NaAgIn2Te4 (I-42m, no. 121) | HSE06 hybrid DFT | unit-cell edge length a: 6.419 Å | unit-cell parameter c: 14.01 Å | density ρ: 5.011 g/cm³ | mean distance to the closest neighbouring atom: 2.844 Å | separation of the closest pair of atoms: 2.819 Å
SrPbHf2O6 (Amm2), Bi substituting for Hf, 1 in 6 | HSE06 hybrid DFT | unit-cell edge length a: 4.165 Å | cell parameter along the b axis: 8.271 Å | unit-cell parameter c: 8.292 Å | average distance from the dopant site to its 6 nearest neighbors: 2.198 Å | ΔV_atom/V_atom: 1.945 %
Sc4PSe2S (P2/m, no. 10), iodine dopant on a sulfur site (I_S), 1 out of 4 | r2SCAN meta-GGA | unit-cell edge length a: 6.631 Å | cell parameter along the b axis: 3.810 Å | unit-cell parameter c: 6.666 Å | average distance from the dopant site to its 6 nearest neighbors: 2.917 Å | ΔV_atom/V_atom: 2.825 %
Zr2BiO2 (I4/mmm, no. 139) | r2SCAN meta-GGA | unit-cell edge length a: 3.762 Å | unit-cell parameter c: 11.51 Å | density ρ: 8.633 g/cm³ | mean distance to the closest neighbouring atom: 2.390 Å | average nearest-neighbor distance around Bi (CN = 22): 3.456 Å
PtNi2 (C2/m, no. 12), cobalt dopant on a nickel site (Co_Ni) (next to 8 Ni and 4 Pt), 1 out of 24 | DFT (PBEsol) | unit-cell edge length a: 8.087 Å | cell parameter along the b axis: 3.663 Å | unit-cell parameter c: 5.142 Å | average distance from the dopant site to its 12 nearest neighbors: 2.552 Å | ΔV_atom/V_atom: 0.072 %
LaNi2GeN (Cmcm, no. 63) | r2SCAN meta-GGA | unit-cell edge length a: 3.681 Å | cell parameter along the b axis: 11.35 Å | unit-cell parameter c: 6.987 Å | density ρ: 7.803 g/cm³ | mean distance to the closest neighbouring atom: 2.156 Å | separation of the closest pair of atoms: 1.931 Å
Cu2C3S3 (P-1, no. 2), platinum dopant on a copper site (Pt_Cu) (site 3 of 3), 1 out of 8 | DFT (PBEsol) | unit-cell edge length a: 3.796 Å | cell parameter along the b axis: 8.346 Å | unit-cell parameter c: 8.338 Å | ΔV_atom/V_atom: 1.091 %
Hf2Ti2CN3 (P4/mmm, no. 123) | r2SCAN meta-GGA | unit-cell edge length a: 4.411 Å | unit-cell parameter c: 4.437 Å